formula  symmetry  case  functional  electronic density of states near the Fermi level (within about 0.4 eV) [states/eV per atom]
orthorhombic Al₄Ga₃MgSr₂  C222, orthorhombic  Ba_Sr center, sublattice concentration 1/6  r2SCAN  0.242
TaMoSe4  -  neutral Mo-on-Ta antisite in a sheet, 36-atom cell  HSE06  0.307
trigonal Mo₃NbSSe₇  P3m1, trigonal  -  N12  0.221
tetragonal Pd₄Ti  I4/m, tetragonal  V_Ti⁰ center, 30-atom host supercell  HSE06  0.546